[scalar-relativistic r²SCAN] isolated neutral Sr–Tl atom pair, minimum-energy electronic state among those found: ΔE from the lowest to the next-lowest electronic configuration found at R = 1.6 Å = 0.17 eV, ΔE from the lowest to the next-lowest electronic configuration found at R = 1.8 Å = 0.42 eV, ΔE from the lowest to the next-lowest electronic configuration found at R = 2 Å = 0.68 eV, ΔE from the lowest to the next-lowest electronic configuration found at R = 2.2 Å = 0.97 eV, ΔE from the lowest to the next-lowest electronic configuration found at R = 2.4 Å = 0.84 eV, ΔE from the lowest to the next-lowest electronic configuration found at R = 2.6 Å = 0.47 eV
[scalar-relativistic r²SCAN] isolated neutral V–Se atom pair, minimum-energy electronic state among those found: ΔE from the lowest to the next-lowest electronic configuration found at R = 1.2 Å = 0.28 eV, ΔE from the lowest to the next-lowest electronic configuration found at R = 1.3 Å = 0.19 eV, ΔE from the lowest to the next-lowest electronic configuration found at R = 1.4 Å = 0.55 eV, ΔE from the lowest to the next-lowest electronic configuration found at R = 1.5 Å = 0.53 eV, ΔE from the lowest to the next-lowest electronic configuration found at R = 1.6 Å = 0.28 eV, ΔE from the lowest to the next-lowest electronic configuration found at R = 1.8 Å = 0.44 eV
[scalar-relativistic r²SCAN] isolated neutral Nb–Re atom pair, minimum-energy electronic state among those found: ΔE from the lowest to the next-lowest electronic configuration found at R = 0.9 Å = 0.50 eV, ΔE from the lowest to the next-lowest electronic configuration found at R = 1 Å = 0.62 eV, ΔE from the lowest to the next-lowest electronic configuration found at R = 1.1 Å = 0.62 eV, ΔE from the lowest to the next-lowest electronic configuration found at R = 1.2 Å = 0.59 eV, ΔE from the lowest to the next-lowest electronic configuration found at R = 1.3 Å = 0.59 eV, ΔE from the lowest to the next-lowest electronic configuration found at R = 1.4 Å = 0.65 eV
[scalar-relativistic r²SCAN] isolated neutral Mn–Se atom pair, minimum-energy electronic state among those found: ΔE from the lowest to the next-lowest electronic configuration found at R = 1.5 Å = 0.55 eV, ΔE from the lowest to the next-lowest electronic configuration found at R = 1.6 Å = 0.78 eV
[scalar-relativistic r²SCAN] isolated neutral Fe–Ni atom pair, minimum-energy electronic state among those found: ΔE from the lowest to the next-lowest electronic configuration found at R = 1.4 Å = 0.69 eV, ΔE from the lowest to the next-lowest electronic configuration found at R = 1.5 Å = 0.36 eV, ΔE from the lowest to the next-lowest electronic configuration found at R = 1.6 Å = 0.21 eV, ΔE from the lowest to the next-lowest electronic configuration found at R = 1.8 Å = 0.09 eV, ΔE from the lowest to the next-lowest electronic configuration found at R = 2 Å = 0.02 eV
[scalar-relativistic r²SCAN] isolated neutral He–Sr atom pair, minimum-energy electronic state among those found: ΔE from the lowest to the next-lowest electronic configuration found at R = 1.3 Å = 0.88 eV, ΔE from the lowest to the next-lowest electronic configuration found at R = 1.4 Å = 0.87 eV, ΔE from the lowest to the next-lowest electronic configuration found at R = 1.5 Å = 0.87 eV, ΔE from the lowest to the next-lowest electronic configuration found at R = 1.6 Å = 0.88 eV, ΔE from the lowest to the next-lowest electronic configuration found at R = 1.8 Å = 0.91 eV
[scalar-relativistic r²SCAN] isolated neutral Cr–Cs atom pair, minimum-energy electronic state among those found: ΔE from the lowest to the next-lowest electronic configuration found at R = 1.5 Å = 0.20 eV, ΔE from the lowest to the next-lowest electronic configuration found at R = 1.6 Å = 0.18 eV, ΔE from the lowest to the next-lowest electronic configuration found at R = 1.8 Å = 0.45 eV, ΔE from the lowest to the next-lowest electronic configuration found at R = 2 Å = 0.80 eV, ΔE from the lowest to the next-lowest electronic configuration found at R = 2.2 Å = 0.71 eV, ΔE from the lowest to the next-lowest electronic configuration found at R = 2.4 Å = 0.57 eV
[scalar-relativistic r²SCAN] isolated neutral Mg–Zr atom pair, minimum-energy electronic state among those found: ΔE from the lowest to the next-lowest electronic configuration found at R = 1.4 Å = 0.34 eV, ΔE from the lowest to the next-lowest electronic configuration found at R = 1.5 Å = 0.11 eV, ΔE from the lowest to the next-lowest electronic configuration found at R = 1.6 Å = 0.06 eV, ΔE from the lowest to the next-lowest electronic configuration found at R = 1.8 Å = 0.17 eV, ΔE from the lowest to the next-lowest electronic configuration found at R = 2 Å = 0.50 eV, ΔE from the lowest to the next-lowest electronic configuration found at R = 2.2 Å = 0.59 eV
[scalar-relativistic r²SCAN] isolated neutral As–Zr atom pair, minimum-energy electronic state among those found: ΔE from the lowest to the next-lowest electronic configuration found at R = 0.35 Å = 0.05 eV, ΔE from the lowest to the next-lowest electronic configuration found at R = 0.4 Å = 0.58 eV, ΔE from the lowest to the next-lowest electronic configuration found at R = 0.45 Å = 0.09 eV, ΔE from the lowest to the next-lowest electronic configuration found at R = 0.6 Å = 0.62 eV, ΔE from the lowest to the next-lowest electronic configuration found at R = 0.9 Å = 0.97 eV, ΔE from the lowest to the next-lowest electronic configuration found at R = 1 Å = 0.17 eV
[scalar-relativistic r²SCAN] isolated neutral O–Ni atom pair, minimum-energy electronic state among those found: ΔE from the lowest to the next-lowest electronic configuration found at R = 0.5 Å = 0.78 eV, ΔE from the lowest to the next-lowest electronic configuration found at R = 0.6 Å = 0.28 eV, ΔE from the lowest to the next-lowest electronic configuration found at R = 0.7 Å = 0.05 eV, ΔE from the lowest to the next-lowest electronic configuration found at R = 0.8 Å = 0.07 eV, ΔE from the lowest to the next-lowest electronic configuration found at R = 0.9 Å = 0.14 eV, ΔE from the lowest to the next-lowest electronic configuration found at R = 1 Å = 0.38 eV
[scalar-relativistic r²SCAN] an isolated pair of neutral Cr and Pb atoms, lowest electronic state found: ΔE from the lowest to the next-lowest electronic configuration found at R = 2.4 Å = 0.15 eV
[scalar-relativistic r²SCAN] isolated neutral He–Nb atom pair, minimum-energy electronic state among those found: ΔE from the lowest to the next-lowest electronic configuration found at R = 0.9 Å = 0.24 eV, ΔE from the lowest to the next-lowest electronic configuration found at R = 1 Å = 0.39 eV, ΔE from the lowest to the next-lowest electronic configuration found at R = 1.1 Å = 0.53 eV, ΔE from the lowest to the next-lowest electronic configuration found at R = 1.2 Å = 0.66 eV, ΔE from the lowest to the next-lowest electronic configuration found at R = 1.3 Å = 0.77 eV, ΔE from the lowest to the next-lowest electronic configuration found at R = 1.4 Å = 0.86 eV